Simulation summary

* AcNi2As2 (105) surface (I4/mmm), ISPIN = 1: r²SCAN workfunction 3.09 eV
* ordered Cs0.25K0.25Li0.5MnAs (P4mm): r²SCAN mass density 4.26 g/cc, ΔE vs. competing phases 10 meV per atom, atomization energy per atom 3.11 eV per atom
* Co2Rh (C2/m): r²SCAN average volume per atom 12.1 Å³ per atom
* Na7Pr16InAlRu7O48 (P-1): r²SCAN (remark: 4f moments left out; the magnetic order is undecided) magnetization M 0.04 μ_B/atom
* chalcopyrite magnesium germanium arsenide: r²SCAN mass density 4.16 g/cc, ΔE vs. competing phases 8 meV per atom, atomization energy per atom 3.19 eV per atom
* LiNdCo26Ni14InAl3B12 (R3m): r²SCAN average volume per atom 10.0 Å³ per atom
* Nb3O7 (C2/m): r²SCAN enthalpy of formation -2.86 eV per atom
* PbBiMn2AlO8 (C2/m): r²SCAN+U+rVV10 G-modulus 48 GPa, Young's modulus E 123 GPa
* SrLaInSeS3 (Pnma): r²SCAN+rVV10 magnetization M 0.00 μ_B/atom
* Mg18Cd5SnTe24 (11-1) surface (P2): r²SCAN surface energy per unit area 0.41 J/m2
* CaLaSnSbO7 (Imma), ion: O, by: vacancy, directions: 1: r²SCAN (on a learned potential's structures, which DFT didn't relax again where its forces were small, with any size correction from that potential's own relaxations) (remark: here with no correction for the supercell's size) E_m(V_O) along the lowest-barrier path 1.36 eV
* Cs2Sb3As3Te (P-1): r²SCAN+rVV10 average volume per atom 41.2 Å³ per atom